Simulation summary

SrCuIn5 (P4mm), no spin by r2SCAN → volume 26 Å^3/atom
ScSbN (P2_1/m) by r2SCAN+rVV10 → volume 18 Å^3/atom
Al2WO5 (P4/mmm) by r2SCAN → volume 11 Å^3/atom
TiTeF8 (P21/c) by r2SCAN+rVV10 → volume 15 Å^3/atom